With DFT-r2SCAN, we obtain for an O atom (bonded to 1 In and 2 Ga; 3.13 Å from the defect) at an O vacancy holding two H (charge +2; as one H on metal and a hydroxyl; the missing O was bonded to 2 In and 2 Zn; nearest metals In at 2.0 Å, In at 2.2 Å, Zn at 2.2 Å, Zn at 2.3 Å and Ga at 3.4 Å) in amorphous InGaZnO4 of low density (5.24 g/cm³) (remark: not checked against measurements; a learned potential made the glass; without the cell's charged background, about 0.2 eV higher per unit of positive charge; with the core hole its sign may differ) an initial-state O 1s binding-energy shift (relative to its element's mean in the defect-free film) of 0.10 eV and an initial-state O 1s binding-energy shift (relative to the same atom without the defect) of 0.08 eV.